WGeSi, (100) film, ca. 8 Å thick
functional: PBE
work function: 4.8 eV

Ta2Mo2CN3 (P3m1, No. 156)
functional: PET-OMAD-S (machine-learned potential)
shear modulus (Hill average): 189.3 GPa
Young's modulus (Hill average): 475.5 GPa
elastic constant C11: 530.2 GPa
elastic constant C12: 198.4 GPa
elastic constant C13: 202.2 GPa
elastic constant C33: 673.9 GPa

PtNiSi2 (P4mm, No. 99)
functional: PBEsol
lattice constant a: 3.263 Å
lattice constant c: 4.854 Å
density: 9.957 g/cm³
mean distance to the nearest neighbour: 2.352 Å
mean distance from Si to its 10 nearest neighbours: 2.575 Å

Bi2RuFeO6 (R3, No. 146), neutral Li interstitial (Li(i)), 30-atom supercell, elemental reference states
functional: r2SCAN
remark: not the ground state; doubtful: it includes the strain energy of another functional's geometry
defect formation energy: -0.8 eV

titanium arsenide (TiAs) (P6_3/mmc, No. 194), (11-20) surface, 9.0 Å thick film
functional: PBE
work function: 4.2 eV

Ce2O3 (P-3m1), (0001) surface, 17.8 Å film
functional: PBEsol
density of states within about 0.2 eV of the Fermi level: 1.743 states/eV per atom
spin polarisation near the Fermi level: 96.67 %
largest spin moment on one atom: 0.913 μB

Ga2PAs (Pm, No. 6), C on the As site (CAs) (site 1 of 3), 1-in-6 replacement
functional: PBEsol
computed widest gap near the Fermi level: 0.922 eV
computed gap between filled and empty levels: 0.000 eV
observed: undoped GaP0.5As0.5 (alloy, F-43m): band gap = 2.05 eV

Ta5Ge3 (Fmmm)
functional: AM05
density of states within about 0.4 eV of the Fermi level: 0.386 states/eV per atom

WMoO6 (Pm, No. 6), sheet, 2-layer
functional: PBE0@PBE
remark: doubtful
electron affinity: 6.2 eV

HfZr2Ti2N5 (Cm)
functional: r2SCAN
lattice constant a: 10.45 Å
lattice constant b: 3.154 Å
lattice constant c: 7.719 Å

B2 MgAg, (110) surface, 11.6 Å thick film
functional: PBEsol
mean distance to the nearest neighbour: 2.813 Å
distance between the film's outermost nuclei: 9.450 Å
shortest distance between two atoms: 2.770 Å

MgZn5Se3Te3 (P3m1, No. 156), neutral H interstitial (H(i)), calculated in a cell of 36 atoms
functional: PBE+D3
remark: doubtful
net spin moment of the cell: 0.000 μB
largest spin moment on one atom: 0.000 μB

CaF2 (Fm-3m), neutral F vacancy, 48-atom cell
functional: PBE
remark: doubtful
net spin moment of the cell: 0.000 μB
largest spin moment on one atom: 0.000 μB

Ga4SbAs3 (P-43m)
functional: PBEsol
density: 5.387 g/cm³
mean distance to the nearest neighbour: 2.489 Å
lattice constant a: 5.777 Å
mean distance from As to its 4 nearest neighbours: 2.475 Å
mean distance from Sb to its 4 nearest neighbours: 2.585 Å

rutile stannic oxide, (100) surface, 7.2 Å thick film
functional: PBE
electron affinity: 6.4 eV
observed: SnO2 (P42/mnm): electron affinity = 5 eV

MgCdS2 (R-3m, No. 166), (11-20) surface, 11.4 Å thick film
functional: PBE
electron affinity: 4.3 eV

inverse Heusler Fe2NiSi, (110) surface, 5.9 Å thick film
functional: PBEsol
work function: 4.9 eV

Al3Ga2P5 (I-4m2, No. 119)
functional: LDA
volume: 20 Å³ per atom

Sn2GeSe6 (C2/m, No. 12), neutral Ge-on-Se antisite (GeSe) (next to 1 Ge and 2 Sn), calculated in a cell of 27 atoms
functional: PBE+D3(BJ)
computed gap between filled and empty levels: 0.000 eV

GeSSe (P3m1, No. 156), P on the S site (PS) (site 1 of 2), 5.56% P-doped
functional: PBE+D3(BJ)
lattice constant a: 3.502 Å
lattice constant c: 11.65 Å
mean distance from the doped site to its 3 nearest neighbours: 2.422 Å
change in volume per atom: -0.607 %

SnWS2Te2 (P3m1)
functional: rVV10
density of states within about 0.4 eV of the Fermi level: 0.408 states/eV per atom

In2AlAs2Sb (P3m1)
functional: PBEsol
shear modulus (Hill average): 25.34 GPa
Young's modulus (Hill average): 65.87 GPa
elastic constant C11: 91.62 GPa
elastic constant C12: 38.87 GPa
elastic constant C13: 31.77 GPa

Hf2Zr2C3N (R3m, No. 160), neutral C monovacancy (VC) (next to 6 Hf), calculated in a cell of 32 atoms
functional: LAK
density of states within about 0.4 eV of the Fermi level: 0.196 states/eV per atom

WMoTe4 (Cm, No. 8)
functional: SevenNet-0+D3(BJ) (machine-learned potential)
volume: 24 Å³ per atom

akimotoite (magnesium metasilicate), (11-20) surface, 7.1 Å thick film
functional: r2SCAN
ionization potential: 6.9 eV

HfZrNbN3 (Imm2, No. 44)
functional: PET-MAD-S 1.6 (machine-learned potential)
remark: without LO-TO splitting
top optical phonon: 526 cm⁻¹

B2 PdCu, (110) surface, 10.5 Å thick film
functional: PBE
work function: 5.0 eV

Nb2Cr2CN (P4mm, No. 99), (110) surface, 6.4 Å thick film
functional: LDA
remark: doubtful
computed band gap: 0.0 eV

M'-yttrium tantalate (P2/c, No. 13), (010) surface, 16.3 Å thick film
functional: PBE
ionization potential: 7.6 eV

L10 CoPt (P4/mmm), (110) surface, 5.6 Å film
functional: PBEsol
surface energy: 2.6 J/m²

indium (In), (001) film, around 11 angstroms thick, outermost indium swapped out for silver
functional: PBE
density of states within about 0.2 eV of the Fermi level: 0.460 states/eV per atom

In4PAsSb2 (P3m1, No. 156), neutral Sb-on-As antisite (SbAs), -0.75% biaxial strain in the (0001) plane of the ordered structure, 32-atom supercell
functional: PBE
computed gap between filled and empty levels: 0.000 eV